crystal	theory	remark	E_seg relative to the same defect in bulk NiSi (negative = bound) [eV]
diffusion of the pair of substitutional Sb and a vacancy on Si sites along the (110) twin boundary in MnP-type NiSi	r²SCAN	not checked against measurements	-0.89